| formula | space group | method | theoretical band gap in the presence of spin-orbit coupling [eV] |
|---|---|---|---|
| monoclinic Ca-Rh-Ga-Sn compound Ca$_2$Rh$_2$GaSn$_3$ | #8 | r²SCAN | 0.00 |